According to DFT (PBEsol), LaNiZnGe (R3m, rhombohedral) has a bulk elastic modulus of 88 GPa.
At the DFT (r2SCAN) level, ordered Cd0.4Zn0.6O (R3m, rhombohedral) shows a calculated VBM–CBM gap of 0.4 eV. In experiments on Cd0.4Zn0.6O (alloy, wurtzite, P63mc), the optical gap is 2.95 eV (direct, electrodeposited polycrystalline film, optical transmission).
According to AM05, Sc2HfVO (P4/mmm, tetragonal) (with the lattice vectors of Sc2HfNbO) has a DOS near EF (about ±0.2 eV) of 0.949 states/eV per atom, a spin polarisation in the vicinity of the Fermi level of -20.46 % and a largest local magnetic moment (spin contribution) of 1.207 μB.
At the HSEsol level, Pd2B (Pnnm, orthorhombic) (uniaxial strain ε = +2% along [001]) (remark: without LO-TO splitting) shows a highest-frequency Γ mode without LO–TO splitting of 587 cm⁻¹.
According to HSE06+D3(BJ), ordered In0.25Ga0.75Te0.5Se0.5 (R3m, rhombohedral) ((0001)-plane biaxial strain: +1%, cell clamped out of plane) has a calculated direct gap Eg,dir of 0.695 eV, a ΔE vs. the undeformed cell of 1.809 meV per atom and an average in-plane normal stress (+ tensile, − compressive) of 1.047 GPa.
According to DFT (PBEsol), Sc6TaSbO2 (Fm-3m) has a DOS near EF (about ±0.2 eV) of 1.168 states/eV per atom, a modulus of rigidity (Hill average) of 52.66 GPa, a Young's modulus (Voigt–Reuss–Hill average) of 136.8 GPa, a C11 of 176.5 GPa, a C12 of 82.00 GPa and a C44 of 56.62 GPa.
At the DFT (r2SCAN) level, ordered In0.75Al0.25As (Pm, monoclinic) shows a calculated density of 5.170 g/cm3, an average distance from each atom to its closest neighbor of 2.550 angstrom, a lattice parameter along the a axis of 6.954 angstrom, a unit-cell parameter b of 4.230 angstrom, a cell parameter along the c axis of 7.328 angstrom and an interaxial angle β in the conventional cell of 90.05 degrees.
According to DFT (PBEsol), K2CdFCl3 (Immm, orthorhombic) has a polycrystalline transverse sound velocity of 1.901 km/s and a Debye characteristic temperature from elastic data of 215.5 K.